Calculated properties

Crystal; Symmetry; Case; Theory; Result
CaBSi; P6̄m2; carbon incorporated on the boron sublattice, 25% C substitution; rMS-RPBEl; DOS within ~0.4 eV of E_F 0.327 states/eV per atom
W₂Pd₃Pt₃; C222; -; GGA-PBEsol; "DOS within ~0.4 eV of E_F 0.610 states/eV per atom; energy of mixing ΔE_mix (reference states: WPd₃ and WPt₃, both in space group I4/mmm) -20.45 meV/atom"
U₂OsAl₃; P6₃/mmc; -; r²SCAN; "DOS within ~0.4 eV of E_F 0.767 states/eV per atom; spin polarisation near the Fermi level 57.22 %; highest spin magnetic moment among all atomic sites 2.560 μB"
Nb₃AsSe₃; P6₃/m; tin incorporated on the arsenic sublattice, 1-in-4 replacement; r²SCAN; DOS within ~0.4 eV of E_F 0.439 states/eV per atom
Ca₂PtPd₃Si₄; C222; bismuth incorporated on the silicon sublattice (site 3 of 3), 1-in-12 replacement; r2SCAN+SOC; DOS within ~0.4 eV of E_F 0.398 states/eV per atom
CuAu-type NbIr; -; -; r2SCAN+SOC; DOS within ~0.4 eV of E_F 0.821 states/eV per atom
Sr₂LaMn₂O₇; I4mm; neutral lanthanum vacancy, 48-atom host supercell; r²SCAN; "DOS within ~0.4 eV of E_F 0.062 states/eV per atom; spin polarisation near the Fermi level 98.69 %; cell spin magnetic moment 25 μB; highest spin magnetic moment among all atomic sites 2.794 μB"
TaNb₂W₄Mo; Pmmm; vanadium incorporated on the niobium sublattice, 1-in-8 replacement; r2SCAN+SOC; DOS within ~0.4 eV of E_F 0.522 states/eV per atom
V₅MoFe₂; I4/mmm; tungsten incorporated on the molybdenum sublattice, 1-in-4 replacement; HSE; DOS within ~0.4 eV of E_F 0.407 states/eV per atom
ZrSb; Cmcm; -; DFT-LDA; DOS within ~0.4 eV of E_F 0.658 states/eV per atom
Ca₂Ni₃AgSb₄; P4̄m2; -; GGA-PBEsol; DOS within ~0.4 eV of E_F 0.475 states/eV per atom
Ba₄AsSe₂; P2₁/m; neutral selenium-on-arsenic antisite, 28-atom host supercell; HSE; DOS within ~0.4 eV of E_F 0.528 states/eV per atom